Task: estimate the DFT-r2SCAN result for 6H-silicon carbide ((11-20) plane strained biaxially by +3%, remaining dimensions unchanged).
Answer: lowest optical phonon at the zone centre (negative if imaginary) 143.2 cm⁻¹, mean electronic relative permittivity 6.793 and long-wavelength refractive index (mean over directions) 2.606
In the lab, unstrained SiC (6H, P63mc) shows an electronic permittivity of 6.7 (300 K). In the lab, unstrained SiC (α, 6H, P63mc) shows a refractive index of 2.67.

Task: estimate the DFT-PBEsol result for CuAlSnS4 in I-4.
Answer: lowest optical phonon at the zone centre (negative if imaginary) 90.22 cm⁻¹